Computed values

We ran PBEsol+SOC on rock-salt InAs in No. 225 (biaxial ε∥ = +0.8%, (111) plane) and found that its electronic density of states near the Fermi level (within about 0.2 eV) is 0.572 states/eV per atom and its mean carrier speed at the Fermi energy is 8.151 10⁵ m/s. We ran PW91 on V2CSi in No. 166 (biaxial ε∥ = +0.75%, (0001) plane) (remark: doubtful: the average over energy may be far from the value at the Fermi level itself, and can even change the other way) and found that its electronic density of states near the Fermi level (within about 0.2 eV) is 1.010 states/eV per atom. We ran r2SCAN meta-GGA on ordered Nb0.4Ta0.6 in No. 139 and found that its electronic density of states near the Fermi level (within about 0.2 eV) is 1.342 states/eV per atom. We ran DFT (PBE) on ordered Ta0.5Nb0.5O2 in No. 65 and found that its electronic density of states near the Fermi level (within about 0.2 eV) is 0.473 states/eV per atom. We ran DFT (PBEsol) on Ti4C3 in No. 166 (biaxial ε∥ = -3%, (10-10) plane) and found that its electronic density of states near the Fermi level (within about 0.2 eV) is 0.671 states/eV per atom, its strain-induced change in total energy is 12.86 meV atom⁻¹ and its half-trace of the in-plane stress tensor (compression negative) is -5.773 GPa. When HfMoTiN3 in No. 44 is calculated with DFT (PBE), the electronic density of states near the Fermi level (within about 0.2 eV) is 0.402 states/eV per atom. We ran DFT (PBEsol) on MnZn3 in Cmmm (remark: not the ground state) and found that its electronic density of states near the Fermi level (within about 0.2 eV) is 0.631 states/eV per atom, its mean carrier speed at the Fermi energy is 3.930 10⁵ m/s, its spin polarization near EF is -44.21 % and its largest local spin magnetic moment μ_spin is 2.751 μB. In experiments on MnZn3 (α), the ordered moment is 2.5 μB (for Mn, neutron diffraction). We ran DFT (PBEsol) on RbCuScN2 in P-4m2 (+2% uniaxial strain along [100]) and found that its electronic density of states near the Fermi level (within about 0.2 eV) is 0.676 states/eV per atom, its largest local spin magnetic moment μ_spin is 0.002 μB, its strain-induced change in total energy is 1.226 meV atom⁻¹ and its longitudinal stress in uniaxial tension (+) or compression (−) is 1.281 GPa. When Sc3TiO6 in No. 189 is calculated with r2SCAN meta-GGA, the electronic density of states near the Fermi level (within about 0.2 eV) is 0.434 states/eV per atom, the spin polarization near EF is 64.05 % and the largest local spin magnetic moment μ_spin is 0.533 μB. We ran r2SCAN meta-GGA on a sheet of HfSnSe2Te2 (-3% biaxial strain in its plane) and found that its electronic density of states near the Fermi level (within about 0.2 eV) is 0.232 states/eV per atom. We ran r2SCAN meta-GGA on ordered W0.5Mo0.5 in No. 65 and found that its electronic density of states near the Fermi level (within about 0.2 eV) is 0.477 states/eV per atom, its mean carrier speed at the Fermi energy is 8.067 10⁵ m/s, its Voigt–Reuss–Hill shear modulus is 141.8 GPa, its polycrystalline Young's modulus (Hill) is 366.9 GPa, its relative total energy (Cmme phase taken as zero) is -3.22 meV atom⁻¹ and its polycrystalline Poisson's ratio ν (Hill average) is 0.294. When SrAg2Si2 in No. 139 is calculated with revPBE, the electronic density of states near the Fermi level (within about 0.2 eV) is 0.306 states/eV per atom. We ran DFT (PBEsol) on Ti6FeTeS in No. 174 (in the unit cell of Zr6FeTeS) and found that its electronic density of states near the Fermi level (within about 0.2 eV) is 1.302 states/eV per atom. We ran DFT (PBE) on HfVN2 in P-6m2 (on the lattice of HfTaN2) and found that its electronic density of states near the Fermi level (within about 0.2 eV) is 0.482 states/eV per atom and its mean carrier speed at the Fermi energy is 2.882 10⁵ m/s. When PbGe2C in P3m1 is calculated with SCAN, the electronic density of states near the Fermi level (within about 0.2 eV) is 0.452 states/eV per atom and the mean carrier speed at the Fermi energy is 7.350 10⁵ m/s. We ran DFT (PBE) on Sr2LaIn in No. 225 and found that its electronic density of states near the Fermi level (within about 0.2 eV) is 1.572 states/eV per atom and its mean carrier speed at the Fermi energy is 2.266 10⁵ m/s.